Computed values

rhombohedral MnZrO₃ in #161, ion: O, by: vacancy, directions: 3 by a learned potential (on structures that it relaxed and DFT didn't) → migration barrier for O by vacancies in all three directions, by a learned potential 0.80 eV